Computed values

MnP-type ZrTe in No. 62
functional: WC
electronic density of states near the Fermi level (within about 0.2 eV): 0.409 states/eV per atom

TiPtSi2 in Pmc21, (010) surface, 14.0 Å film
functional: r2SCAN meta-GGA
electronic density of states near the Fermi level (within about 0.2 eV): 0.529 states/eV per atom

hcp Ag
functional: vdW-DF-C09
electronic density of states near the Fermi level (within about 0.2 eV): 0.280 states/eV per atom
mean magnitude of the group velocity on the Fermi surface: 13.48 10⁵ m/s

CdI2-type FeBr2 in P-3m1, sheet, 3 layers
functional: rev-vdW-DF2
electronic density of states near the Fermi level (within about 0.2 eV): 0.954 states/eV per atom
DOS spin polarization near E_F: -100 %
maximum local spin moment: 3.452 Bohr magnetons

MnP-type CrP(001) surface in No. 62, film 11.8 angstroms in thickness
functional: r2SCAN meta-GGA
remark: doubtful
electronic density of states near the Fermi level (within about 0.2 eV): 0.957 states/eV per atom

tetragonal NiCoBaAs2(100) surface in No. 119, film 8.1 angstroms in thickness
functional: DFT (PBEsol)
electronic density of states near the Fermi level (within about 0.2 eV): 0.732 states/eV per atom
maximum local spin moment: 0.001 Bohr magnetons

TaSi2C3 in P3m1
functional: DFT-LDA
electronic density of states near the Fermi level (within about 0.2 eV): 0.411 states/eV per atom

TaW, (100) film, about 8 Å thick
functional: DFT-LDA
electronic density of states near the Fermi level (within about 0.2 eV): 1.005 states/eV per atom